At the PBEsol+SOC level, Cs incorporated on the Rb sublattice in Rb2NaHoF6 (space group I4/m) (1/6 substitution) (remark: doubtful) shows a total spin magnetic moment of the cell of 11.65 Bohr magnetons, a maximum local spin moment of 3.748 Bohr magnetons and a largest absolute orbital contribution to an atom's magnetic moment of 3.052 Bohr magnetons.
According to SOGGA11, Ag incorporated on the Ge sublattice (site 2 of 2) in HfGe3O8 (space group P2/m) (1/12 substitution) has a total spin magnetic moment of the cell of 1 Bohr magnetons and a maximum local spin moment of 0.346 Bohr magnetons.